Simulation summary

GGA-PBEsol run on tetragonal BeNi₂Si [P4/mmm] finished: softest optical mode frequency at q = 0 (negative if unstable) = 155.2 cm⁻¹
HSE03 run on cubic LiZrCoSi [F-43m] finished: calculated E_gap = 1.61 eV
r²SCAN run on YNi4SnAl2 [R-3m], on the lattice of YNi4GaAl2 finished: DOS near EF (about ±0.2 eV) = 0.541 states/eV per atom, G_VRH = 53.48 GPa, isotropic Young's modulus in the Voigt–Reuss–Hill (VRH) scheme = 143.1 GPa, elastic stiffness coefficient c11 = 268.6 GPa, elastic stiffness coefficient c12 = 134.1 GPa, elastic stiffness coefficient c13 = 116.6 GPa
GGA-PBEsol run on Hf2ZrNbO8 [C2/m] finished: formation energy = -3.30 eV/atom
MVS run on monoclinic Sr₃WO₆ [C2/m], (010) biaxial strain, ε = +1% finished: direction-averaged hole mass mh (harmonic mean) = 2.462 m₀
r²SCAN run on monoclinic Cu₄ScInAl₂S₄Se₄ [C2], (100) biaxial strain, ε = +1% finished: calculated smallest valence-to-conduction band gap at the same k-point = 1.264 eV
r²SCAN run on cubic NbPtCu₄ [F-43m] finished: formation energy = -0.19 eV/atom
LDA (VWN) run on Si6C5Sn [P3m1] finished: DOS near EF (about ±0.4 eV) = 0.249 states/eV per atom
r2SCAN+D3(BJ) run on C4H8N2O2Se [P-1], at 3 GPa (remark: doubtful) finished: average electron effective mass = 3.29 m₀
r²SCAN run on cubic MnAu₂Ga [Fm-3m] finished: density ρ = 13.09 g/cm^3, mean nearest-neighbour distance = 2.775 Å, a = 6.408 Å, Au-site bond length averaged over the 8 nearest neighbours = 2.775 Å
GGA-PBEsol run on TaF3Cl [Pm-3m] finished: formation energy = -2.13 eV/atom
GGA-PBEsol run on monoclinic ordered CrTa₀.₅Nb₀.₅C₂ [P2/m] finished: formation energy = -0.24 eV/atom
HSE06 run on trigonal KMnVF₆ [P312], (0001) biaxial strain, ε = -1% finished: largest single-site spin moment (m_max) = 4.648 μB, total energy per atom referenced to zero strain = 1.111 meV/atom, average in-plane stress (σxx + σyy)/2 (tensile > 0) = -0.977 GPa
HSE06+BSE run on orthorhombic HgO, under uniaxial strain of -2.4% in the [010] direction finished: median optical transition energy E_med = 5.442 eV
SevenNet-l3i5 (machine-learned potential) run on triclinic ordered Ba₀.₅Ca₂.₅IrO₆ [P1] finished: average volume per atom = 15.0 Å³ per atom
r²SCAN run on monoclinic Cs₂RbTl₃I₆ [C2/m], (001) biaxial strain, ε = -2.4% finished: average volume per atom = 48.9 Å³ per atom
r²SCAN run on trigonal AuAgBr₆ [P312] finished: formation energy = -0.25 eV/atom
MACE-MPA-0 (machine-learned potential) run on rhombohedral CuSb₂PtO₆ [R3] finished: average volume per atom = 14.2 Å³ per atom
TASK run on tetragonal MnPd₃Zn₄ [P4/mmm], (001) biaxial strain, ε = +2% finished: net spin moment = 0.49 μB per atom
GGA-PBEsol run on trigonal AlB₅N₆ [P3m1], external pressure of 6 GPa finished: relative volume change = -1.731 %
BEEF-vdW run on hexagonal Mg₄CuPdGe₂ [P-6m2], ε = +2% along [1-100], all other strain components zero finished: DOS near EF (about ±0.2 eV) = 0.378 states/eV per atom, total energy per atom referenced to zero strain = 2.259 meV/atom, uniaxial normal stress (compression negative) = 1.894 GPa
GGA-PBEsol run on hexagonal Co₃Ni [P-6m2], external pressure of 4 GPa finished: relative volume change = -1.564 %
MACE-MPA-0 (machine-learned potential) run on V8Ni [I4/mmm] finished: formation energy = -0.05 eV/atom
r²SCAN run on orthorhombic Ba₃PbO₄ [Cmmm] finished: formation energy = -2.34 eV/atom
SevenNet-l3i5 (machine-learned potential) run on Ru3Sn4 [R-3m] finished: formation energy = -0.09 eV/atom
GGA-PBEsol run on monoclinic RbAlP [C2/m], ε = +1.6% along [010], all other strain components zero finished: average electron effective mass = 0.43 m₀
PBEsol+D3(BJ) run on orthorhombic AgC₄N₃ [Ima2], (010) biaxial strain, ε = +1.6% finished: calculated smallest valence-to-conduction band gap at the same k-point = 3.482 eV
SOGGA run on orthorhombic BaSrAu₃ [Amm2], external pressure of 2 GPa finished: DOS near EF (about ±0.2 eV) = 0.461 states/eV per atom
GGA-PBEsol run on tetragonal Sc₂CoAl₄Ge₂ [I4/mmm] finished: DOS near EF (about ±0.2 eV) = 0.269 states/eV per atom
SevenNet-l3i5 (machine-learned potential) run on tetragonal BaMg₂LaFe [P4/mmm] finished: bulk elastic modulus = 35 GPa
GGA-PBEsol run on tetragonal Fe₃Ni₂ [I4/mmm] finished: DOS near EF (about ±0.2 eV) = 1.182 states/eV per atom, largest single-site spin moment (m_max) = 2.558 μB, MAE (positive for easy axis) = 0.077 meV/atom, magneto-crystalline anisotropy energy (MAE) per volume (positive values favour an easy axis) = 1.132 MJ/m³, orbital part of the moment on the most strongly magnetic element = 0.048 μB; vs lab value: Fe0.6Ni0.4 (alloy, Fm-3m): ordered moment = 2.44 μB (polycrystal, for Fe, 298 K, disordered, neutron scattering); Ni0.4Fe0.6 (alloy, Fm-3m): magnetic anisotropy constant = 0.001 MJ/m³ (single crystal, 298 K, nominal composition)
PET-MAD-S 1.6 (machine-learned potential) run on tetragonal Zr₃W₂ [I4/mmm], constrained to the Ta₃W₂ lattice finished: G_VRH = 17.75 GPa, isotropic Young's modulus in the Voigt–Reuss–Hill (VRH) scheme = 51.70 GPa, elastic stiffness coefficient c11 = 204.8 GPa, elastic stiffness coefficient c12 = 196.1 GPa, elastic stiffness coefficient c13 = 193.7 GPa, elastic stiffness coefficient c33 = 200.9 GPa